With GGA-PBE, we obtain for Zn6GaAl3O12 (space group Cm) a mean distance from Zn to its 4 nearest neighbours of 1.976 Å. With PBE+D4, we obtain for the hexagonal LiAgF2 (11-20) surface (space group P63/mmc) (4.4 Å film) an electron affinity of 4.15 eV. Calculations on a neutral missing Zn atom in orthorhombic ZnF2 (zinc fluoride) (space group Pbcn) (24-atom cell, F-rich) with r²SCAN yield a formation energy of 0.83 eV. Experimentally, MgSiO3 (enstatite, Pbca) has a formation enthalpy of -1548.9 kJ/mol (298 K). Calculations on monoclinic MgSiO3 (magnesium metasilicate) (space group C2/m) with DFT-LDA yield a formation energy of -3.11 eV/atom. Calculations on trigonal GeSi7 (space group P3m1) with GFN1-xTB (tight binding) yield a calculated widest gap near the Fermi level of 0.397 eV and a calculated gap between filled and empty levels of 0.397 eV. With PW91, we obtain for monoclinic InGa2Al3P6 (space group Cm) a hole mass (harmonic mean over directions) of 0.284 m_e. With HSE06@PBE, we obtain for the orthorhombic In2SeS (100) surface (space group Pmn21) (6.1 Å film) a calculated band gap of 1.38 eV. With GGA-PBE, we obtain for the orthorhombic La2PtAlSi2 (100) surface (space group Imm2) (8.5 Å film) a surface energy of 1.21 J/m2. With MACE-MPA-0+D3(BJ) (machine-learned potential), we obtain for a freestanding sheet of monoclinic BiSbSTe2 (space group C2/m) (2 layers) a cleavage energy of 0.40 J/m2. Experimentally, InN (P63mc) has an electron affinity of 5.8 eV. Calculations on the w-indium nitride (11-20) surface (7.2 Å film) with GGA-PBE yield an electron affinity of 4.82 eV. With GGA-PBE, we obtain for Y substituting for Ca (site 1 of 2) in monoclinic Ca2WMoO8 (space group C2) (1 in 4) a lattice constant a of 7.447 Å, a lattice constant b of 11.39 Å, a lattice constant c of 5.263 Å, a mean distance from the doped site to its 8 nearest neighbours of 2.395 Å and a change in volume per atom of -2.173 %. With GGA-PBEsol, we obtain for the orthorhombic PtNiSi2 (010) surface (space group Pmc21) (17.6 Å film) a density of states within about 0.2 eV of the Fermi level of 0.443 states/eV per atom. Calculations on the tetragonal WRuO4 (001) surface (space group P-421m) (17.0 Å film) with GGA-PBE (remark: doubtful: the gap is so narrow that the bands may be crossed or inverted) yield a calculated smallest direct gap of 0.134 eV. With GGA-PBE, we obtain for a neutral missing Sn atom (next to 1 Si and 3 Sn) in cubic Sn7Si (space group P-43m) (32-atom cell) a mean outward shift of the defect site's first shell of neighbours of -0.604 Å and a largest shift of a host atom of 0.686 Å. With GGA-PBEsol, we obtain for a neutral Al-on-Si antisite defect in hexagonal CuAl2SiN4 (space group P-6m2) (32-atom cell) a density of states within about 0.4 eV of the Fermi level of 0.228 states/eV per atom. With GGA-PBE, we obtain for a freestanding sheet of HfSn2STe4Se (remark: doubtful) a work function of 5.03 eV. With WC, we obtain for the trigonal GaAlAs2 (11-20) surface (space group P3m1) (6.0 Å film) an ionization potential of 5.31 eV. With GGA-PBEsol, we obtain for the (110) surface of CoFe (space group Pm-3m) (11.9 Å film) a mean distance to the nearest neighbour of 2.390 Å, a distance between the film's outermost nuclei of 9.964 Å and a shortest distance between two atoms of 2.324 Å. Calculations on a freestanding sheet of trigonal InGaSe2 (space group P3m1) (2 layers) with PBE+D3(BJ) yield an ionization potential of 5.67 eV. Calculations on orthorhombic Al4PAs2Sb (space group Pmm2) with MACE-MPA-0 (machine-learned potential) yield a transverse speed of sound in a polycrystal of 3.090 km/s and an elastic Debye temperature of 356.6 K. Calculations on the rhombohedral GaAlPSb (11-20) surface (space group R3m) (4.1 Å film) with GGA-PBE yield an ionization potential of 5.34 eV. With GGA-PBE, we obtain for the (10-10) surface of TlBiTe2 (space group R-3m) (5.3 Å film) (remark: doubtful: the gap is so narrow that the bands may be crossed or inverted) a calculated smallest direct gap of 0.119 eV. With GGA-PBEsol, we obtain for a neutral Ti vacancy (next to 6 N) in Ti3CN2 (space group P-3m1) (24-atom cell, from the pure elements) a formation energy of 4.46 eV. Calculations on a neutral Mg vacancy in MgZnO2 (space group R3m) (28-atom cell) with r²SCAN yield a net spin moment of the cell of 2 μB and a largest spin moment on one atom of 0.416 μB. Calculations on Ag substituting for Ca in tetragonal Ca2ZnP2 (space group I4/mmm) (1 in 10) with GGA-PBEsol yield a lattice constant a of 4.058 Å, a lattice constant c of 14.85 Å, a mean distance from the doped site to its 5 nearest neighbours of 2.738 Å and a change in volume per atom of -2.579 %. When bulk GaAs (sphalerite, F-43m) is measured, the band gap is 1.43 eV (at Γ). With HSE06@PBE, we obtain for the (110) surface of zinc-blende GaAs (space group F-43m) (16.3 Å film) a calculated smallest direct gap of 1.255 eV. With RPBE, we obtain for As substituting for S (site 1 of 2) in 4H-zinc sulfide (1 in 16) (remark: doubtful: the moment doesn't fit the electron count, so bands are partly filled on this k-mesh) a net spin moment of the cell of 0.557 μB and a largest spin moment on one atom of 0.255 μB. Experiment gives undoped La2Ti2O7 (P21) an optical gap of 4.0 eV. With GGA-PBEsol, we obtain for neutral interstitial O in orthorhombic lanthanum dititanate (space group Cmc21) (44-atom cell) a calculated widest gap near the Fermi level of 2.846 eV and a calculated gap between filled and empty levels of 2.846 eV. Calculations on Fe substituting for Nb in delta-NbNi3 (1 in 8) with GGA-PBEsol yield a density of states within about 0.4 eV of the Fermi level of 0.723 states/eV per atom, a spin polarisation near the Fermi level of -4.11 %, a net spin moment of the cell of 3.398 μB and a largest spin moment on one atom of 2.747 μB. With RPBE, we obtain for the alpha-NaFeO2-type potassium bismuth sulfide (11-20) surface (10.2 Å film) an ionization potential of 4.15 eV. Calculations on neutral H at an interstitial site in monoclinic Si2CO6 (space group C2) (36-atom cell) with HSE06@PBE (remark: doubtful) yield a calculated widest gap near the Fermi level of 3.658 eV. Calculations on the monoclinic MnRhP4 (110) surface (space group P2/m) (4.8 Å film) with DFT-LDA (remark: doubtful) yield a work function of 5.01 eV.